Ru2Ir (I4/mmm, tetragonal), (103) face by RPBE (remark: on (103), next to Ru) -> RPBE activation energy for N2* dissociation 1.57 eV, DFT-RPBE N2 dissociation barrier starting from the gas-phase molecule 1.15 eV, RPBE dissociative adsorption energy of N2 (adjacent fragments) -1.06 eV, transition-state energy E_TS for dissociative adsorption of N2 with the RPBE functional 1.152 eV
layered perovskite Sr2MoO4 by hybrid DFT (HSE06) -> cell volume per atom 14.1 Å^3/atom
Ca5Si3 (I4/mcm, tetragonal) by DFT-PBEsol -> calculated E_gap 0.00 eV
EuMg2Ag (Cmcm, orthorhombic) by DFT (r2SCAN) -> ρ_calc 5.03 g/cm³, formation energy ΔE_cp relative to the most competing phases -15 meV per atom, cohesive energy 2.34 eV/atom, electronic density of states at the Fermi level N(E_F) 0.57 per eV per atom
Pb15Zr16MoO48 (P1, triclinic) by DFT (r2SCAN) -> elastic shear modulus 53 GPa, Young's modulus E 137 GPa
La5AgS8 (I-4, tetragonal), temperature: 300 by PET-MAD, anharmonic (SCPH), on a structure that the potential relaxed and DFT didn't -> lowest static mode wavenumber in the superlattice at 300 K from SCPH using a machine-learned force field 22 cm-1, static frequency of the softest cell-doubling mode at 300 K (SCPH, machine-learned potential) 22 cm-1, static ω(Γ) of the lowest optical mode, if IR-active, at T = 300 K (SCPH, MLIP) 25 cm-1, anharmonicity measure σ including zero-point motion at 300 K from SCPH with a machine-learned potential 0.29, SCPH phonon free energy at 300 K using a machine learning interatomic potential -34.2 meV per atom, temperature above which the structure is dynamically stable by SCPH with a machine-learning interatomic potential 10 K
YTiSbO6 (P312) by hybrid DFT (HSE06) -> calculated E_gap 4.63 eV
Y5TiN4 (C2/m, monoclinic) by DFT (r2SCAN) -> elastic shear modulus 73 GPa, Young's modulus E 179 GPa
PbSb2Te4 (R-3m, rhombohedral) by hybrid DFT (HSE06) -> cell volume per atom 33.8 Å^3/atom
CoAl2 (Fd-3m), (111) surface by DFT (r2SCAN) -> oxygen adsorption energy calculated with the r²SCAN functional -1.836 eV
Cd2ZnS3 (Imm2, orthorhombic), gap: HSE06, wavelength: 589, thickness: 500 by r2SCAN with independent particles and HSE06's gap, at 589 nm -> real part of the refractive index at 589 nm (provided the direct gap exceeds the photon energy) 2.45, refractive-index anisotropy Δn at 589 nm (when below the direct energy gap) 0.014
La2FeGaO6 (P21/c, monoclinic) by DFT (r2SCAN) -> ρ_calc 6.91 g/cm³, formation energy ΔE_cp relative to the most competing phases 5 meV per atom, cohesive energy 6.11 eV/atom